Calculated properties

compound; space group; system; method; surface energy [J/m²]
YSc2In2N5; C2/m; (100) surface, 14.2 Å film; MACE-MPA-0 (machine-learned potential); 1.49